First-principles data

| Compound | Symmetry | Functional | net magnetization [μB per atom] |
|---|---|---|---|
| Ca2TiO4 | Pnma | r2SCAN meta-GGA | 0.00 |